{"formula": "In-Ga-Zn oxide (amorphous, 4:2:3 metal atomic ratio)", "case": "O atom (bonded to 1 In, 1 Ga and 2 Zn; 3.27 Å from the defect) at an O vacancy (charge +2; the missing O was bonded to 1 In, 1 Ga and 1 Zn; nearest metals In at 2.3 Å, Zn at 2.7 Å, Zn at 2.7 Å, Ga at 3.2 Å and Ga at 3.4 Å)", "xc": "r2SCAN", "remark": "such values missed their lab check; a learned potential made the glass; includes a lasting rearrangement of the glass", "quadrupole coupling C_Q of ¹⁷O [MHz]": 1.44, "field-gradient asymmetry η": 0.36}
{"formula": "wurtzite aluminum nitride", "sg": "P63mc", "case": "hafnium–nitrogen complex (Hf_Al–N_i), energetically preferred configuration in each charge state", "xc": "HSE06", "remark": "not checked against measurements", "transition level above valence band (+1/0) [eV]": 1.83, "pressure coefficient of the transition level's height above the valence band (+1/0) [meV/GPa]": -3, "pressure coefficient of the transition level's depth below the conduction band (+1/0) [meV/GPa]": 47}
{"formula": "adsorbate-free InP(001)-2×4 with mixed dimers", "case": "reaction As(CH3)3(g) → As(CH3)2* + CH3* (dissociative adsorption; As(CH3)2 goes to the P atom and CH3 to the In atom) at the two atoms of one dimer (bare In and bare P), periodic cell with a 2.77 nm² cross section", "xc": "transition-state theory on HSE06-D3(BJ)//r2SCAN+rVV10", "remark": "r2SCAN+rVV10 missed its lab check on barriers", "log10 of the rate of crossing the barrier in s⁻¹ (from the gas at 1 Torr, per free site, 400 °C)": -5.3, "log10 of the rate of crossing the barrier in s⁻¹ (from the gas at 1 Torr, per free site, 550 °C)": -3.9, "log10 of the rate of crossing the barrier in s⁻¹ (from the gas at 1 Torr, per free site, 700 °C)": -2.9, "log10 of the rate constant of crossing the barrier in s⁻¹ (from the adsorbed state, 400 °C)": -1.5, "log10 of the rate constant of crossing the barrier in s⁻¹ (from the adsorbed state, 550 °C)": 1.1, "log10 of the rate constant of crossing the barrier in s⁻¹ (from the adsorbed state, 700 °C)": 2.9}
{"formula": "monoclinic hafnium oxide", "sg": "P21/c", "case": "titanium–oxygen complex (Ti_Hf–O_i), charge +1, spin 1/2, about C1 symmetry, nucleus: Hf with 8 O at 2.04 to 2.75 Å, 2.75 Å from the atom with the most spin", "xc": "r2SCAN on HSE06 geometries", "remark": "the isotropic part lacks core polarization", "isotropic ¹⁷⁷Hf hyperfine coupling a [MHz]": 4.11, "axial ¹⁷⁷Hf hyperfine coupling b (A∥ = a + 2b) [MHz]": 1.72}
{"formula": "nitrogen vacancy near the interface of silicon (111) with Si3N4", "case": "5.4 Å from interface 1 in a-Si3N4, coordinated by 3 Si", "xc": "TASK", "remark": "one site in one model; shallow levels aren't counted; the defect moves or rebonds away from this site", "stable charge with the Fermi level at the VBM of Si [e]": 1, "stable charge with the Fermi level at the CBM of Si [e]": -1}
{"formula": "polar Pca2₁ ZrO2 with cation-site fractions of 6.25% Sr and 12.5% Ta", "case": "cell and ions relaxed to zero stress, single Zr26Ta4Sr2O64 SQS cell", "xc": "PBEsol", "remark": "not checked against measurements", "calculated band gap (counting any defect levels) [eV]": 3.5}
{"formula": "FeF3 bulk phase", "sg": "R-3c", "case": "etch reaction FeF3(s) + CH4(g) → FeF2(CH3)(g) + HF(g)", "xc": "RPBE//r2SCAN+rVV10", "remark": "only r2SCAN+rVV10 has a lab check's verdict", "overall reaction energy per atom removed [eV]": 2.14}
{"formula": "β-gallium oxide", "sg": "C2/m", "case": "lead on the gallium site, 1×10²⁰ defects per cm³ on octahedral gallium sites, each of charge +1, ignoring scattering by free electrons and holes, mean over crystal directions", "xc": "r2SCAN + T-matrix and Boltzmann transport", "remark": "this method missed its lab check on dopants that give free carriers; the defect's scattering is probably a little low", "lattice thermal conductivity at 300 K (with only the defect's force-constant change) [W/(m K)]": 17.1}
{"formula": "hydrolytic Ge–O scission in aqueous acid (H3O⁺) of the Ge(OH)3-OSiH3 cluster representing the oxide of SiGe", "case": "extra explicit waters: 4, etchant: 1 M, mechanism: associative", "xc": "B3LYP-D4/C-PCM", "remark": "this method missed its lab check; probably too high, as the hydronium must stay beside the bond", "Gibbs energy rise at 25 °C (between the two points that set ωB97M-V's barrier) [kJ/mol]": 49.0}
{"formula": "amorphous Si3N4 with 4.3 NH2 and 4.3 NH per nm²", "case": "etch step (*N)2(*NH)Si(NH2) + HF(g) + H2O(g) → (*N)2(*NH)SiF + H2O(g) + NH3(g) (HF replacing NH2, with H2O as the proton's relay), at the Si that starts bonded to N at 1.71, N at 1.71, N at 1.81 and N at 1.85 Å, whose 1.71 Å bond breaks, 1.16 nm² cell", "xc": "r2SCAN+rVV10", "remark": "this method missed its lab check on barriers; a higher saddle may lie on the way; its edge-sharing tetrahedra may be unusually reactive; one patch of a glass that a learned potential made; one site of one small amorphous model; the saddle covers only part of the step; the surface is metastable, as it has a lower form", "activation barrier (from the adsorbed state) [eV]": 1.13, "transition-state energy (relative to the separated reactants) [eV]": -0.61, "reverse barrier (from the adsorbed products) [eV]": 1.42}
{"formula": "gaseous Sc(OEt)3", "case": "name: triethoxoscandium", "xc": "ωB97M-V without VV10//ωB97X-D3(BJ)", "remark": "not checked against measurements", "mean static electronic polarizability [Å³]": 18.8}
{"formula": "B1 magnesium oxide", "case": "nitrogen–scandium complex (N_O–Sc_Mg), charge 0, atom: Sc with 1 N at 2.00 Å and 5 O at 2.14 to 2.22 Å, part of the defect", "xc": "PBEsol ΔSCF on r2SCAN geometries", "remark": "such values missed their lab check, which had only other elements", "core-level Sc 2p binding-energy shift (relative to Sc on Mg's site at charge +1) [eV]": -1.44}
{"formula": "gas-phase dissociation Ge(NH2)(dmamp)⁻ (rearranged) → Ge(NH2) + dmamp⁻", "case": "dmamp: 1-dimethylamino-2-methyl-2-propoxo", "xc": "ωB97M-V//ωB97X-D3(BJ)", "remark": "not checked against measurements; the ion is at best metastable; a dipole-bound anion wouldn't show in this basis", "dissociation energy at 0 K [eV]": 1.84}
{"formula": "cyclo[C(CH3)(SiI2)CHCHCHCH] on ZrSi2(021) with Si termination (cell axes ordered c < a < b)", "xc": "rev-vdW-DF2", "remark": "some starts fell apart, so it may be short-lived", "net Bader charge on the adsorbate [e]": -1.25, "work function change on adsorption (one adsorbate per 0.92 nm²) [eV]": -0.61, "highest harmonic wavenumber of the adsorbate [cm-1]": 3116}
{"formula": "C-type yttrium oxide", "case": "germanium–hafnium complex (Ge_Y–Hf_Y), charge -1, spin 1/2, on the Y site with 6 O at a mean 2.28 Å and the Y site with 6 O at a mean 2.28 Å, about C1 symmetry, nucleus: O with 1 Ge at 1.95 Å and 3 Y at 2.26 to 2.37 Å, 1.95 Å from the atom with the most spin", "xc": "DD-PBE0 on HSE06 geometries", "isotropic ¹⁷O hyperfine coupling a [MHz]": -5.47, "axial ¹⁷O hyperfine coupling b (A∥ = a + 2b) [MHz]": -6.84, "quadrupole coupling eQVzz/h of ¹⁷O [MHz]": -2.78, "net spin on the atom (in its Voronoi cell) [electrons]": 0.052}
{"formula": "elementary step HCOOH(ad) → HCOO(ad) + H(ad) on acac-modified Ir(111) (ligand density 3.1 nm⁻²)", "case": "1.61 nm² cell, acac: acetylacetonate", "xc": "RPBE//rev-vdW-DF2", "remark": "the layer rearranges into a lower form than its reference; the layer has a lower arrangement that the search missed; counts from the reactant's rearranged layer; the top may be too high, as its layer is in a higher form than the reactant's; the search may have missed a lower arrangement of the layer", "activation barrier from the adsorbed reactant [eV]": 2.02}